Simulation summary

Calculations on the [Bi(C3H4N2)2(H2O)6]3+ cation in aqueous media (distorted dodecahedral, singlet, ligand bound by 2 ring N, protonated at ring N ×2; ligand, in any protonation state: pyrazole) with ωB97M-V/SMD//B3LYP-D4 with no outer waters yield a lowest Wiberg bond order from Bi to the ligand's ring N of 0.42, a highest Wiberg bond order from Bi to the ligand's ring N of 0.43, a smallest Bi–O(water) Wiberg bond index (WBI) of 0.15 and a largest Bi–water Wiberg bond order of 0.25.